Computed values

hexagonal CuSrZn (P-62m); PBEsol; electronic density of states near the Fermi level (within about 0.4 eV) 0.590 states/eV per atom
hexagonal Ga<sub>5</sub>InSr<sub>5</sub> (P-6m2); LDA; electronic density of states near the Fermi level (within about 0.4 eV) 0.556 states/eV per atom
CsCl-type osmium monosilicide, neutral vacant silicon site (Va<sub>Si</sub>), 32-atom cell; PBEsol; electronic density of states near the Fermi level (within about 0.4 eV) 0.370 states/eV per atom
Mg3Au2In (Pmc21), neutral Au vacancy (next to 1 In and 8 Mg), 24-atom cell; r2SCAN+rVV10 (remark: doubtful); electronic density of states near the Fermi level (within about 0.4 eV) 0.289 states/eV per atom
Sc2AgGa2 (C2/m), Zr substituting for Sc (next to 4 Ag and 6 Ga), 1 in 12; r2SCAN; electronic density of states near the Fermi level (within about 0.4 eV) 0.592 states/eV per atom
trigonal AlMoNTi (P-3m1), oxygen at the nitrogen position (O<sub>N</sub>) (next to 6 Mo), 1 in 8; HSE06; electronic density of states near the Fermi level (within about 0.4 eV) 0.329 states/eV per atom
orthorhombic Ag<sub>2</sub>Cu<sub>5</sub>Ni (Pmmm); r2SCAN+rVV10; electronic density of states near the Fermi level (within about 0.4 eV) 0.411 states/eV per atom
tetragonal FeMnNi<sub>2</sub> (P4/mmm); PBEsol; electronic density of states near the Fermi level (within about 0.4 eV) 1.022 states/eV per atom; largest on-site spin moment 2.771 Bohr magnetons
Tl2VF6 (Fm-3m), neutral V vacancy, 36-atom cell; r2SCAN+rVV10; electronic density of states near the Fermi level (within about 0.4 eV) 0.362 states/eV per atom; spin polarization near E<sub>F</sub> -11.85 %; net spin magnetic moment per cell 0.768 Bohr magnetons; largest on-site spin moment 0.042 Bohr magnetons
Hf2Cr3Al (R-3m), neutral Al vacancy, 24-atom cell; r2SCAN; electronic density of states near the Fermi level (within about 0.4 eV) 1.153 states/eV per atom
monoclinic ordered Zr<sub>0.5</sub>Ti<sub>0.5</sub>SnTe<sub>4</sub> (C2/m); rev-vdW-DF2; electronic density of states near the Fermi level (within about 0.4 eV) 0.549 states/eV per atom; energy relative to the composition-weighted average of Zr<sub>3</sub>TiTe<sub>8</sub> and Sn<sub>3</sub>TiTe<sub>8</sub> in their R-3m forms 11.11 meV/atom
ZrRu3C (Pm-3m), Ta substituting for Zr, 1 in 8; r2SCAN-L; electronic density of states near the Fermi level (within about 0.4 eV) 0.348 states/eV per atom
Sr2Mg4SnGe3 (P-4m2), neutral Mg vacancy (site 2 of 3), 30-atom cell; rev-vdW-DF2; electronic density of states near the Fermi level (within about 0.4 eV) 0.353 states/eV per atom
tetragonal Ag<sub>12</sub>InSn<sub>3</sub> (P4/mmm); MS-PBEl; electronic density of states near the Fermi level (within about 0.4 eV) 0.318 states/eV per atom
Ti4C2AsSe (P-6m2), neutral C vacancy, 32-atom cell; v2-sregTM; electronic density of states near the Fermi level (within about 0.4 eV) 0.488 states/eV per atom
Ge3Si4C3 (Cm); r2SCAN; electronic density of states near the Fermi level (within about 0.4 eV) 0.118 states/eV per atom
Sr2MgIr4Ge3 (P-4m2), neutral Ir vacancy (site 1 of 3), 30-atom cell; HSE06; electronic density of states near the Fermi level (within about 0.4 eV) 0.347 states/eV per atom
orthorhombic Cu<sub>5</sub>NiPt<sub>2</sub> (Pbam), neutral vacant nickel site (Va<sub>Ni</sub>), 32-atom cell; vdW-DF2; electronic density of states near the Fermi level (within about 0.4 eV) 0.669 states/eV per atom
Y2ZrIr3 (P63/mmc); r2SCAN; electronic density of states near the Fermi level (within about 0.4 eV) 0.575 states/eV per atom
tetragonal AgLa<sub>4</sub>Zn<sub>3</sub> (P4/mmm); WC; electronic density of states near the Fermi level (within about 0.4 eV) 0.974 states/eV per atom
NbRh (Pmma), Pt substituting for Rh (site 2 of 2), 1 in 12; BLYP; electronic density of states near the Fermi level (within about 0.4 eV) 0.884 states/eV per atom
HfTi5N4 (P-1); r2SCAN; electronic density of states near the Fermi level (within about 0.4 eV) 0.513 states/eV per atom
BaCaAg2Zn2 (C2/m), Mg substituting for Ca, 1 in 4; HSE06; electronic density of states near the Fermi level (within about 0.4 eV) 0.501 states/eV per atom
tetragonal CoCuPdPt (P4mm), iron at the cobalt position (Fe<sub>Co</sub>), 1 in 8; SOGGA11; electronic density of states near the Fermi level (within about 0.4 eV) 0.930 states/eV per atom; spin polarization near E<sub>F</sub> -46.18 %; net spin magnetic moment per cell 20.92 Bohr magnetons; largest on-site spin moment 3.031 Bohr magnetons